According to LDA, wurtzite Zn0.67Mg0.33O:Al with 4.17% cation-site substitution and 2.08% of cation sites vacant for charge compensation (zero pressure, one Zn29Mg16Al2O48 SQS, single-domain state) (remark: the same calculation in r2SCAN+rVV10 missed its lab check) has a piezoelectric charge coefficient (d33) of 16.2 pm/V, a piezoelectric charge coefficient (d31) of -7.3 pm/V, a piezoelectric charge coefficient (d15) of -11.6 pm/V and a d33,f with in-plane substrate clamping, along c of 7.93 pm/V. According to HSE06, wurtzite AlN with Si on 6.25% of the cation sites and compensating vacancies on 2.08% of the cation sites (stress-free, one quasi-random Al44Si3N48 cell, single domain) (remark: the same calculation in r2SCAN+rVV10 missed its lab check) has a piezoelectric charge coefficient (d33) of 5.4 pm/V, a piezoelectric charge coefficient (d31) of -2.2 pm/V, a piezoelectric charge coefficient (d15) of -2.8 pm/V and a d33,f with in-plane substrate clamping, along c of 4.14 pm/V. According to HSE06, wurtzite Al0.67Sc0.33N in which Hf replaces 4.17% of the cations and C replaces 4.17% of the anions (zero pressure, one Al30Sc16Hf2C2N46 SQS, single-domain state) (remark: the same calculation in r2SCAN+rVV10 missed its lab check) has a piezoelectric charge coefficient (d33) of 29.1 pm/V, a piezoelectric charge coefficient (d31) of -10.0 pm/V, a piezoelectric charge coefficient (d15) of -1.7 pm/V and a d33,f with in-plane substrate clamping, along c of 15.14 pm/V. At the r²SCAN+rVV10 level, wurtzite GaN with 41.7% Sc on the cation sublattice, the Sc atoms occupying only every other basal plane (no external stress, supercell composition Ga28Sc20N48, one polar domain) (remark: this method missed its lab check) shows a piezoelectric charge coefficient (d33) of 10.8 pm/V, a piezoelectric charge coefficient (d31) of -4.3 pm/V, a piezoelectric charge coefficient (d15) of -5.0 pm/V and a d33,f with in-plane substrate clamping, along c of 6.30 pm/V. According to HSE06, ZrO2 (polar orthorhombic, Pca2_1) co-doped with Al on 6.25% and Ce on 3.12% of cation sites, with charge-compensating vacancies on 1.56% of the O sublattice (unstressed, one Zr29Al2CeO63 special quasi-random structure, single-domain, long axis labelled 1, positive 3 along the polarization relative to the fluorite parent phase) (remark: not checked against measurements) has a piezoelectric charge coefficient (d33) of -1.9 pm/V, a piezoelectric charge coefficient (d31) of -3.7 pm/V, a piezoelectric charge coefficient (d32) of -2.3 pm/V, a piezoelectric charge coefficient (d15) of -3.7 pm/V, a piezoelectric charge coefficient (d24) of 9.9 pm/V and a d33,f with in-plane substrate clamping, along c of -3.55 pm/V. At the LDA level, wurtzite AlN with 4.17% Zn and 4.17% Si on the cation sublattice (zero pressure, one Al44Zn2Si2N48 SQS, single-domain state) (remark: the same calculation in r2SCAN+rVV10 missed its lab check) shows a piezoelectric charge coefficient (d33) of 5.7 pm/V, a piezoelectric charge coefficient (d31) of -2.4 pm/V, a piezoelectric charge coefficient (d15) of -3.2 pm/V and a d33,f with in-plane substrate clamping, along c of 4.23 pm/V. According to LDA, wurtzite AlN containing 41.7 at.% yttrium relative to total cations (zero pressure, one Al28Y20N48 SQS, single-domain state) (remark: the same calculation in r2SCAN+rVV10 missed its lab check) has a piezoelectric charge coefficient (d33) of 31.6 pm/V, a piezoelectric charge coefficient (d31) of -13.3 pm/V, a piezoelectric charge coefficient (d15) of -6.1 pm/V and a d33,f with in-plane substrate clamping, along c of 13.38 pm/V. According to LDA, Pca21-phase Hf0.5Zr0.5O2 with silicon on 3.12% of its cation sites and charge-uncompensated vacancies on 3.12% of its O sites (unstressed, one Zr16Hf15SiO62 special quasi-random structure, single-domain, long axis labelled 1, positive 3 along the polarization relative to the fluorite parent phase) (remark: not checked against measurements) has a piezoelectric charge coefficient (d33) of -2.5 pm/V, a piezoelectric charge coefficient (d31) of -1.3 pm/V, a piezoelectric charge coefficient (d32) of -3.1 pm/V, a piezoelectric charge coefficient (d15) of -0.8 pm/V, a piezoelectric charge coefficient (d24) of 7.9 pm/V and a d33,f with in-plane substrate clamping, along c of -3.89 pm/V. According to r²SCAN, polar o-phase ZrO2 with Si replacing 6.25% of the cations plane by plane, in adjacent cation planes normal to its b axis (unstressed Zr30Si2O64 supercell, single-domain, long axis labelled 1, positive 3 along the polarization relative to the fluorite parent phase) (remark: not checked against measurements) has a piezoelectric charge coefficient (d33) of -4.3 pm/V, a piezoelectric charge coefficient (d31) of -4.4 pm/V, a piezoelectric charge coefficient (d32) of -1.1 pm/V, a piezoelectric charge coefficient (d15) of -6.5 pm/V, a piezoelectric charge coefficient (d24) of 21.9 pm/V and a d33,f with in-plane substrate clamping, along c of -5.81 pm/V. At the LDA level, polar orthorhombic (Pca21) Hf0.5Zr0.5O2 with S on 6.25% of the anion sites (unstressed, one Hf16Zr16O60S4 special quasi-random structure, single-domain, long axis labelled 1, positive 3 along the polarization relative to the fluorite parent phase) (remark: not checked against measurements) shows a piezoelectric charge coefficient (d33) of -6.2 pm/V, a piezoelectric charge coefficient (d31) of 1.1 pm/V, a piezoelectric charge coefficient (d32) of -2.2 pm/V, a piezoelectric charge coefficient (d15) of -0.1 pm/V, a piezoelectric charge coefficient (d24) of 15.9 pm/V and a d33,f with in-plane substrate clamping, along c of -6.72 pm/V. At the r²SCAN+rVV10 level, wz-AlN with In on 8.33% of all cation sites, added plane by plane to adjacent (0001) layers (no external stress, supercell composition Al44In4N48, one polar domain) (remark: this method missed its lab check) shows a piezoelectric charge coefficient (d33) of 5.0 pm/V, a piezoelectric charge coefficient (d31) of -2.2 pm/V, a piezoelectric charge coefficient (d15) of -3.1 pm/V and a d33,f with in-plane substrate clamping, along c of 3.78 pm/V. At the PBEsol level, wurtzite AlN with 25% Mg and 12.5% V on the cation sublattice (zero pressure, one Al30Mg12V6N48 SQS, single-domain state) (remark: the same calculation in r2SCAN+rVV10 missed its lab check; the gap is narrow, which makes responses unsure) shows a piezoelectric charge coefficient (d33) of 12.9 pm/V, a piezoelectric charge coefficient (d31) of -4.8 pm/V, a piezoelectric charge coefficient (d15) of -2.7 pm/V and a d33,f with in-plane substrate clamping, along c of 8.16 pm/V. At the r²SCAN level, wurtzite Al0.83Sc0.17N containing 2.08 at.% lutetium relative to total cations (zero pressure, one Al39Sc8LuN48 SQS, single-domain state) (remark: the same calculation in r2SCAN+rVV10 missed its lab check) shows a piezoelectric charge coefficient (d33) of 10.1 pm/V, a piezoelectric charge coefficient (d31) of -3.9 pm/V, a piezoelectric charge coefficient (d15) of -2.7 pm/V and a d33,f with in-plane substrate clamping, along c of 6.69 pm/V. At the PBEsol level, wurtzite ZnO:Sn with 4.17% cation-site substitution and 4.17% of cation sites vacant for charge compensation (zero pressure, one Zn44Sn2O48 SQS, single-domain state) (remark: the same calculation in r2SCAN+rVV10 missed its lab check; the gap is narrow, which makes responses unsure) shows a piezoelectric charge coefficient (d33) of 23.5 pm/V, a piezoelectric charge coefficient (d31) of -8.9 pm/V, a piezoelectric charge coefficient (d15) of -12.3 pm/V and a d33,f with in-plane substrate clamping, along c of 13.19 pm/V. At the r²SCAN level, polar o-phase HfO2 with Ce replacing 12.5% of the cations plane by plane, in adjacent cation planes normal to its b axis (unstressed Hf28Ce4O64 supercell, single-domain, long axis labelled 1, positive 3 along the polarization relative to the fluorite parent phase) (remark: not checked against measurements) shows a piezoelectric charge coefficient (d33) of -2.8 pm/V, a piezoelectric charge coefficient (d31) of -3.8 pm/V, a piezoelectric charge coefficient (d32) of -1.1 pm/V, a piezoelectric charge coefficient (d15) of -2.9 pm/V, a piezoelectric charge coefficient (d24) of 7.4 pm/V and a d33,f with in-plane substrate clamping, along c of -4.24 pm/V. According to LDA, polar orthorhombic (Pca21) Hf0.5Zr0.5O2 with La on 6.25% of the cation sites, Ge on 3.12% of the cation sites and compensating vacancies on 1.56% of the O sites (stress-free, one quasi-random Zr15Hf14La2GeO63 cell, single domain, axis 1 the long one and 3 along the polarization as counted from fluorite) (remark: not checked against measurements) has a piezoelectric charge coefficient (d33) of -3.0 pm/V, a piezoelectric charge coefficient (d31) of 0.4 pm/V, a piezoelectric charge coefficient (d32) of -2.2 pm/V, a piezoelectric charge coefficient (d15) of 0.4 pm/V, a piezoelectric charge coefficient (d24) of 11.4 pm/V and a d33,f with in-plane substrate clamping, along c of -3.65 pm/V.